[r2SCAN] Pb2(BO3)Br [P321]: bulk modulus = 33 GPa
[r2SCAN] V3Te [Pm-3n]: bulk modulus = 191 GPa